DFT results

According to DFT (r2SCAN), Heusler TbCu2In has a density of states at the Fermi level of 0.32 per eV per atom.